PET-OMat-S (machine-learned potential) run on Au5Rh3Ta4 (Cm, no. 8) finished: bulk modulus = 192 GPa
PBEsol+D3(BJ) run on BaMgOS (P63mc, no. 186) finished: bulk modulus = 63 GPa
PET-OMAD-S (machine-learned potential) run on GeTiV (Pmmn, no. 59) (remark: doubtful: it relaxed to a cell whose proportions differ from the given one's by over 8%) finished: bulk modulus = 150 GPa
SevenNet-l3i5 (machine-learned potential) run on Mo4Nb2Ta (R3m, no. 160) finished: bulk modulus = 232 GPa
PBEsol run on AlMn4Tl (Cmmm, no. 65) finished: bulk modulus = 188 GPa
MACE-MPA-0 (machine-learned potential) run on YRh2NiB (P4/mmm) finished: bulk modulus = 159 GPa
r2SCAN run on C3O8Si (C2, no. 5) finished: bulk modulus = 97 GPa
PBEsol run on CuP3Si2 (Imm2, no. 44) finished: bulk modulus = 104 GPa
SevenNet-0+D3(BJ) (machine-learned potential) run on CaMgO6SrTe (Cm, no. 8) finished: bulk modulus = 131 GPa
MACE-MPA-0 (machine-learned potential) run on BeHPSr (P3m1, no. 156) finished: bulk modulus = 65 GPa
MACE-MPA-0 (machine-learned potential) run on O11Sc2Ti4 (C2/m, no. 12) finished: bulk modulus = 142 GPa
HSE06 run on Co2RuV (P4/mmm, no. 123) finished: bulk modulus = 293 GPa
PBEsol run on BBrO3Sn2 (P321, no. 150) finished: bulk modulus = 37 GPa
PET-OMAD-S (machine-learned potential) run on Pt2Mo-type MoNi2 (Immm) finished: bulk modulus = 241 GPa
PBEsol run on AgBaMg2Zn (I4mm, no. 107) finished: bulk modulus = 38 GPa
r2SCAN run on NaCl-type tin monophosphide finished: bulk modulus = 82 GPa
EAM (force field) run on Ag2Ni5 (I4/mmm, no. 139) finished: bulk modulus = 113 GPa
HSE06 run on Sn2InN (R-3m) finished: bulk modulus = 56 GPa
HSE06 run on Al2NiRh (P3m1, no. 156) finished: bulk modulus = 142 GPa
PBEsol run on AuLa2LiO2Se2 (P-4m2, no. 115) finished: bulk modulus = 75 GPa
PBEsol run on CsYSe2 (P-3m1) finished: bulk modulus = 38 GPa
PBEsol run on AlMg2NaTe4 (I-42m, no. 121) finished: bulk modulus = 31 GPa
PBEsol run on AsLa2O2 (I4/mmm, no. 139) finished: bulk modulus = 69 GPa
MACE-MPA-0 (machine-learned potential) run on Ag2CuPt (P4mm, no. 99) finished: bulk modulus = 116 GPa
PBEsol run on Al3As2B2P3 (R3m, no. 160) finished: bulk modulus = 96 GPa
SevenNet-l3i5 (machine-learned potential) run on V4NiPd (Cmmm) finished: bulk modulus = 183 GPa
MACE-MPA-0 (machine-learned potential) run on CrSb8W3 (P422, no. 89) (remark: not the ground state) finished: bulk modulus = 121 GPa
PBEsol run on Ga3LaRu2 (P6/mmm, no. 191) finished: bulk modulus = 133 GPa
PBEsol run on K2Li2O4Th (C2/m, no. 12) finished: bulk modulus = 49 GPa
MACE-MPA-0 (machine-learned potential) run on Br2Cl2Rb2Zn (I4/mmm, no. 139) finished: bulk modulus = 16 GPa
PBEsol run on ORa4S3 (C2/m, no. 12) finished: bulk modulus = 43 GPa
PBEsol run on MgScZnPt (P4mm) finished: bulk modulus = 85 GPa